Calculated properties

When the (001) face of titanium(III) nitride (film 8.5 angstroms in thickness) is calculated with revPBE (remark: doubtful: it includes the strain energy of another functional's geometry), the surface energy is 1.1 J/m².
We ran MACE-MPA-0 (machine-learned potential) on the (100) face of FePdNi2 (I4/mmm, #139) (film 3.6 angstroms in thickness) and found that its surface energy is 1.8 J/m².
We ran PET-OMat-S (machine-learned potential) on the (100) face of HfTiN (Pmn21, #31) (film 7.8 angstroms in thickness) and found that its surface energy is 2.3 J/m².
When the (110) face of boron nitride (F-43m, #216) (film 7.7 angstroms in thickness) is calculated with DFT-LDA (remark: doubtful: it includes the strain energy of another functional's geometry), the surface energy is 3.4 J/m².